Computed values

Sc6Fe2Hg intermetallic (Immm) was studied in DFT-r2SCAN, where its shear modulus equals 33 GPa and its elastic modulus (E) equals 86 GPa.

Ca6Zn2In intermetallic (Immm) was studied in r2SCAN+rVV10, where its shear modulus equals 16 GPa and its elastic modulus (E) equals 40 GPa.

scandium cobalt phosphide (Sc3Co4P4) (Immm) was studied in DFT-PBEsol, where its shear modulus equals 121 GPa and its elastic modulus (E) equals 298 GPa.

Within r2SCAN+rVV10, lanthanum bismuth selenide (LaBiSe3) (Cmcm) is found to have a shear modulus of 27 GPa and an elastic modulus (E) of 71 GPa.